Compound, Symmetry, Case, Method, D(E) averaged from about 0.2 eV below to about 0.2 eV above E_F [states/eV per atom], Spin polarization P close to the Fermi level [%], Highest spin magnetic moment among all atomic sites [μ_B]
Fe7Co2, P-3m1, "(10-10) facet, 10.3 Å thick", r²SCAN, 0.517, -42.67, 3.107